Computed values

Formula & Space group & Functional & Remark & Energy of mixing from Cu2STe and Mg2STe in the I-42d structure [meV/atom] \\
\hline
CuMgSTe & Cc & PBEsol & doubtful: the cell and its end members may not have kept one structure & 81.41 \\